Calculated properties

NbTa2Si6 in C222; r2SCAN meta-GGA; lattice constant a: 4.784 Å; lattice constant b: 8.289 Å; lattice constant c: 6.565 Å; density: 7.951 g/cm³; mean distance to the nearest neighbour: 2.569 Å; mean distance from Nb to its 10 nearest neighbours: 2.699 Å
trigonal VNbTaN3 in P3, neutral vanadium-on-Ta antisite defect, 36-atom cell, from the pure elements; DFT (PBEsol); formation energy: 0.5 eV
ordered Mo0.25W0.75Te2, 2D sheet; PET-OMat-S (machine-learned potential); formation energy: -0.1 eV/atom
SnF4 in I4/mmm, Ga substituting for Sn, 1 in 5; r²SCAN+D3(BJ); lattice constant a: 4.006 Å; lattice constant c: 7.908 Å; mean distance from the doped site to its 6 nearest neighbours: 1.897 Å; change in volume per atom: -1.341 %